Simulation summary

Pd2Si (P-62m), interstitial H, another low site, H next to 3 Pd and 1 Si, 1.66 Å from the nearest ideal Pd site by DFT (r2SCAN) => H Bader charge -0.12 e, H Bader volume 3.3 Å³
gas-phase dissociative electron attachment e⁻ + AlMe2(NHMe) → AlMe(NHMe)⁻ + CH3 by ωB97M-V//ωB97X-D3(BJ) (remark: not checked against measurements) => thermochemical onset at 0 K 2.65 eV
fluorine-on-oxygen substitutional defect in amorphous indium-gallium-zinc oxide (In:Ga:Zn molar ratio of 1:2:1), O site originally coordinated by Ga (1.86 Å) and two In (2.06, 2.16 Å), EF at the CBM, referenced to ½F2 and ½O2 by HSE06 (relaxed in HSE06) (remark: a learned potential made the glass; not checked against measurements; one site in one model; may include the glass's own relaxation; the ion has left its site, so it's more like an interstitial near a neutral vacancy) => defect formation energy, q = -1 -0.07 eV
HfSiO4 (No. 141), F_i by hybrid DFT (HSE06) => shortest F–Si bond length, q = +2 1.63 Å, shortest F–Si bond length, q = +1 1.62 Å, shortest F–Si bond length, q = -1 1.84 Å
Li2AuBi (No. 216), DFT-r2SCAN optimised crystal structure by hybrid DFT (HSE06) (remark: the lattice has imaginary phonons at 295 K in one or more functionals) => vF (Fermi-surface average) 10.1 ×10⁵ m/s
amorphous In-Ga oxide (In:Ga = 1:2), O atom (of a hydroxyl; neighbours Ga at 1.89 Å (which has 5 O), In at 2.22 Å (6 O); H at 0.995 Å; 0.99 Å from the defect) at interstitial H (charge +1; as a hydroxyl; nearest metals Ga at 2.4 Å, Ga at 2.5 Å, In at 2.6 Å, In at 2.9 Å and In at 3.1 Å) by HSE06 on r2SCAN geometries (remark: such values missed their lab check; a learned potential made the glass; the sign means little, as η is near 1) => ¹⁷O NMR quadrupolar coupling parameter C_Q 4.86 MHz, EFG asymmetry parameter η 0.85
CHCH2OH* → CCH2OH* + H* on Ru(0001) by RPBE//rev-vdW-DF2 => forward activation barrier from the adsorbed reactant 0.11 eV
Si, (C_Si + N_i) complex, lowest-energy configuration for each charge state by DFT (r2SCAN) => relaxation volume at charge -1, Fermi level at the top of the valence band -14.9 Å³, defect relaxation volume in charge state -1 at EF = E_CBM -12.1 Å³, minimum dE_f/dε over defect orientations for biaxial tensile strain in the (001) plane, q = -1, EF at the VBM 102 meV/%, biaxial strain coefficient of the defect formation energy ((001) plane, tensile positive), highest value over all orientations, charge state -1, Fermi energy at the valence-band edge 120 meV/%, strain derivative of the defect formation energy for uniaxial stress along [110] (tensile strain positive), charge state -1, EF at the VBM, minimum over defect orientations -16 meV/%, max. dE_f/dε over orientations (uniaxial stress ∥ [110], tensile ε > 0, q = -1, EF = E_VBM) 119 meV/%
NbN (Fm-3m), in shear on (110) along [1-10], other stresses relaxed by DFT (r2SCAN) (remark: in r2SCAN the structure is unstable, or nearly so, even before it's strained) => strain normal to the shear plane at 1.4% shear strain 0.0 %, strain normal to the shear plane at 3.5% shear strain 0.3 %, strain normal to the shear plane at 7% shear strain 1.3 %, strain normal to the shear plane at 10.5% shear strain 2.8 %, strain normal to the shear plane at 14% shear strain 4.6 %, strain normal to the shear plane at 17.5% shear strain 7.0 %
dried a-SiO2 surface (strained, exposed Si, 1.4 free OH nm⁻²), band of the bend of OH bonded to Si (mixed with the Si-O stretch of OH bonded to Si; one mode per cell) at the reacting site before the step O-H* + HfCl4 → O-HfCl3* + HCl, supercell cross-section 1.5 nm² by r2SCAN+rVV10 (remark: one small patch, and a learned potential made the glass) => relative contribution of the named vibration to the band 62 %
gaseous ZnH⁻, singlet, anion of: zinc monohydride by ωB97X-D3(BJ) => Hirshfeld partial charge on zinc -0.63 e, Hirshfeld partial charge on hydrogen -0.37 e
hydroxylated m-ZrO2(-111) with 4.5 × 10¹⁴ bridging OH/cm², reaction O-H* + MoO2Cl2 → O-MoO2Cl* + HCl at a full inhibitor layer of ethanol (bound by EtOH + OH* → C2H5O* + H2O; 4.5 per nm²), less one molecule per cell,, 1.33 nm² supercell, gas pressure 10 Pa by transition-state theory on r2SCAN+rVV10 (remark: not checked against measurements; a higher saddle may lie on the way; an unconfirmed saddle; the separated products may be too high; with estimated vibrations) => log10 of the net rate per site in s⁻¹ at 250 °C, ignoring competing reactions 4.2, log10 of the net rate per site in s⁻¹ at 400 °C, ignoring competing reactions 4.2, log10 of the net rate per site in s⁻¹ at 550 °C, ignoring competing reactions 4.1